Experimentally, CuGaTe2 (I-42d) has an electronic permittivity of 8 (298 K, from refractive index squared). When chalcopyrite copper gallium telluride is calculated with r2SCAN, the electronic part of the relative permittivity at the r²SCAN level is 11.53.
We ran r2SCAN on Ba2InSbO6 (Fm-3m) and found that its electronic part of the relative permittivity at the r²SCAN level is 4.24.
When NaZn2AlS4 (Pmn21) is calculated with r2SCAN, the electronic part of the relative permittivity at the r²SCAN level is 4.53.
When YSc3S6 (R-3) is calculated with r2SCAN, the electronic part of the relative permittivity at the r²SCAN level is 6.67.
When InAuZr (F$\bar{4}$3m) is calculated with r2SCAN, the electronic part of the relative permittivity at the r²SCAN level is 20.70.
When In$_2$Cu$_2$SeS$_3$ (C2) is calculated with r2SCAN, the electronic part of the relative permittivity at the r²SCAN level is 9.81.
We ran r2SCAN on Bi$_2$OSe$_2$ (P4/nmm) and found that its electronic part of the relative permittivity at the r²SCAN level is 16.73.
We ran r2SCAN on Mg3ZnTe4 (P-43m) and found that its electronic part of the relative permittivity at the r²SCAN level is 5.57.
When orthorhombic CaGe$_2$O$_5$ is calculated with r2SCAN, the electronic part of the relative permittivity at the r²SCAN level is 3.64.
When Ga$_4$Sc$_4$O$_{11}$ (P1) is calculated with r2SCAN, the electronic part of the relative permittivity at the r²SCAN level is 5.38.
When CuIn5S8 (F-43m) is calculated with r2SCAN, the electronic part of the relative permittivity at the r²SCAN level is 7.49.
We ran r2SCAN on BaLi$_2$SiS$_4$ (I$\bar{4}$2m) and found that its electronic part of the relative permittivity at the r²SCAN level is 4.31.
We ran r2SCAN on fergusonite LuNbO4 (C2/c) and found that its electronic part of the relative permittivity at the r²SCAN level is 4.62.
When InLi$_4$SbO$_6$ (C2) is calculated with r2SCAN, the electronic part of the relative permittivity at the r²SCAN level is 3.40.
When ScZnCsS$_3$ (Cmcm) is calculated with r2SCAN, the electronic part of the relative permittivity at the r²SCAN level is 4.99.
When TlNbB2O6 (Pna21) is calculated with r2SCAN, the electronic part of the relative permittivity at the r²SCAN level is 3.76.
We ran r2SCAN on Sm2Ti2O7 (Fd-3m) and found that its electronic part of the relative permittivity at the r²SCAN level is 5.50.
We ran r2SCAN on half-Heusler BiNiY and found that its electronic part of the relative permittivity at the r²SCAN level is 19.65.
When Y$_2$SeO$_6$ (P2$_1$2$_1$2$_1$) is calculated with r2SCAN, the electronic part of the relative permittivity at the r²SCAN level is 3.90.
We ran r2SCAN on lithium aluminum diselenide (LiAlSe₂) (Pna2₁, #33) and found that its electronic part of the relative permittivity at the r²SCAN level is 4.55.
When ordered In$_{1.5}$Al$_{0.5}$O$_3$ (R$\bar{3}$) is calculated with r2SCAN, the electronic part of the relative permittivity at the r²SCAN level is 3.99.
We ran r2SCAN on Zn$_4$KSb$_3$O$_{12}$ (R3) and found that its electronic part of the relative permittivity at the r²SCAN level is 3.75.
When Nb15MoO40F (C2) is calculated with r2SCAN, the electronic part of the relative permittivity at the r²SCAN level is 5.13.
When Zn4OSe3 (P-43m) is calculated with r2SCAN, the electronic part of the relative permittivity at the r²SCAN level is 6.62.
When Zn$_2$CdMg$_2$Te$_5$ (C2) is calculated with r2SCAN, the electronic part of the relative permittivity at the r²SCAN level is 6.44.
When ordered Cd$_{0.75}$Zn$_{0.25}$S (I$\bar{4}$2m) is calculated with r2SCAN, the electronic part of the relative permittivity at the r²SCAN level is 5.50.
When SnMgAsP (I2$_1$2$_1$2$_1$) is calculated with r2SCAN, the electronic part of the relative permittivity at the r²SCAN level is 8.89.
We ran r2SCAN on CdS$_2$O$_3$·2H$_2$O (P2$_1$/c) and found that its electronic part of the relative permittivity at the r²SCAN level is 3.01.
When Ga$_{10}$CaO$_{16}$ (R3m) is calculated with r2SCAN, the electronic part of the relative permittivity at the r²SCAN level is 3.79.
When Sm$_2$BaO$_4$ (Pnma) is calculated with r2SCAN, the electronic part of the relative permittivity at the r²SCAN level is 4.15.
When AlScCO (P6$_3$mc) is calculated with r2SCAN, the electronic part of the relative permittivity at the r²SCAN level is 7.02.
When GeTeS (P21/c) is calculated with r2SCAN, the electronic part of the relative permittivity at the r²SCAN level is 8.24.